Calculated properties

- Al₁₂GeP₇As₂Sb₂ (P1, No. 1), widely separated impurity pair: GGA-PBEsol (remark: doubtful: the reference from which the result counts may be unsound) binding energy E_b of the defect pair (negative for attraction) -0.025 eV
- Be7FeCu8 (Fd-3m), far pair: HSE (remark: doubtful: it includes the strain energy of another functional's geometry) binding energy E_b of the defect pair (negative for attraction) 0.176 eV
- W2Ni5Pt (Fmmm), close pair: r2SCAN+SOC (remark: doubtful: it includes the strain energy of another functional's geometry) binding energy E_b of the defect pair (negative for attraction) 0.294 eV
- Ag₂BC₁₁F₁₀ (Cm, No. 8), dopant pair: middle: rVV10 (remark: doubtful: the reference from which the result counts may be unsound) binding energy E_b of the defect pair (negative for attraction) -1.913 eV
- Pt₃BSi₈P₆ (P1, No. 1), dopant pair: middle: HSE (remark: doubtful: it includes the strain energy of another functional's geometry) binding energy E_b of the defect pair (negative for attraction) 0.140 eV
- Hf₃Ti₃TeS₅Se₆ (P3, No. 143), widely separated impurity pair: mBEEF (remark: doubtful: it includes the strain energy of another functional's geometry) binding energy E_b of the defect pair (negative for attraction) -0.504 eV
- Nb₉Bi₂S₁₆ (Cm, No. 8), dopant pair: middle: SevenNet-0 (machine-learned potential) (remark: doubtful: it includes the strain energy of another functional's geometry) binding energy E_b of the defect pair (negative for attraction) -0.006 eV
- Hg13Bi2Se9Te6 (P1), far pair: HSE (remark: doubtful: it includes the strain energy of another functional's geometry) binding energy E_b of the defect pair (negative for attraction) 0.196 eV
- Zn₄In₄PO₉ (Cm, No. 8), close dopant pair: PBEsol+D3(BJ) (remark: doubtful: it includes the strain energy of another functional's geometry) binding energy E_b of the defect pair (negative for attraction) -0.937 eV
- Ta11TiAl3C9 (Cm), middle pair: HSE (remark: doubtful: it includes the strain energy of another functional's geometry) binding energy E_b of the defect pair (negative for attraction) 0.230 eV
- Pd8PtTe6 (Cm), close pair: OFR2 (remark: doubtful: it includes the strain energy of another functional's geometry) binding energy E_b of the defect pair (negative for attraction) 0.105 eV
- Gd₆AsO₈ (Cm, No. 8), close dopant pair: GGA-PBEsol (remark: doubtful: the cells may differ in a second way, such as a distortion that only some of them made, so their differences needn't come from the stated change) binding energy E_b of the defect pair (negative for attraction) -7.377 eV
- Ag₄Hg₂Sn₂S₅ClSe₂ (Cm, No. 8), widely separated impurity pair: HSE (remark: doubtful: it includes the strain energy of another functional's geometry) binding energy E_b of the defect pair (negative for attraction) -0.929 eV
- Sr₄Mg₂In₆Al₇Cd (P-42m, No. 111), widely separated impurity pair: r2SCAN+rVV10 (remark: doubtful) binding energy E_b of the defect pair (negative for attraction) 0.112 eV
- CaSb7Te6 (Pm), close pair: SOGGA (remark: doubtful: it includes the strain energy of another functional's geometry) binding energy E_b of the defect pair (negative for attraction) 0.179 eV
- Hf₂Zr₁₆Zn₃N₃ (P1, No. 1), close dopant pair: HSEsol (remark: doubtful: it includes the strain energy of another functional's geometry) binding energy E_b of the defect pair (negative for attraction) -0.048 eV